First-principles data

formula	system	theory	remark	log10 of the net rate per site in s⁻¹ at 150 °C, for this reaction in the absence of competing ones	log10 of the net rate per site in s⁻¹ at 250 °C, for this reaction in the absence of competing ones	log10 of the net rate per site in s⁻¹ at 350 °C, for this reaction in the absence of competing ones
amorphous SiO<sub>2</sub> with 4.1×10¹⁴ OH/cm²	reaction O-H* + Zr(NMe2)4 → O-Zr(NMe2)3* + HNMe2 (Zr(NMe2)4 = tetrakis(dimethylamido)zirconium) at a full inhibitor layer of bis(dimethylamino)dimethylsilane (bound by SiMe2(NMe2)2 + H* → SiC4H12N* + C2H7N; 2.1 per nm²), less one molecule per cell,, 1.45 nm² surface unit cell, gas-phase pressure of 10 Pa	transition-state theory on ωB97M-V//r2SCAN+rVV10	not checked against measurements; an upper limit; one patch of a glass that a learned potential made; the reference layer relaxed to a lower form; the slab has a lower form; with estimated vibrations	4.2	4.1	4.1
bare Ru(0001) surface	reaction Hf(NMe2)4 → C8H23HfN4* + H* (by C-H scission; Hf(NMe2)4 = tetrakis(dimethylamido)hafnium) at a full inhibitor layer of trichloro(propyl)silane (bound by Si(nPr)Cl3 → SiC3H7Cl* + 2 Cl*; 1.3 per nm²), 1.57 nm² surface unit cell, gas-phase pressure of 10 Pa	transition-state theory on optB88-vdW//r2SCAN+rVV10	not checked against measurements; assumes that the H is carried off; with estimated vibrations	4.1	4.0	3.1